First-principles data

Task: estimate the HSE06 hybrid DFT result for the neutral point defect V_Zn (site 1 of 2) in orthorhombic Rb2Zn3S4 (space group Ibam) (36-atom cell).
Answer: calculated max. energy gap near EF 2.929 eV, calculated energy gap between occupied and unoccupied states 0.523 eV, total spin magnetic moment of the cell 2 Bohr magnetons and largest single-site spin moment (m_max) 0.320 Bohr magnetons

Q: What does MACE-MPA-0 (machine-learned potential) give for rhombohedral CaNbO3 (space group R3c)?
A: The wavenumber of the lowest-lying optical phonon at the Brillouin zone centre (negative if imaginary) is 144.3 cm⁻¹.

Q: What does r²SCAN+D3(BJ) give for the (11-20) surface plane of trigonal RbPtO6I (space group P312) (5.2 Å film)?
A: The ionization energy is 6.20 eV.

Q: What does HSE06 hybrid DFT give for the neutral point defect v_Hf in rhombohedral HfTaVC2 (space group R3m) (35-atom cell)?
A: The DOS near EF (about ±0.4 eV) is 0.361 states/eV per atom.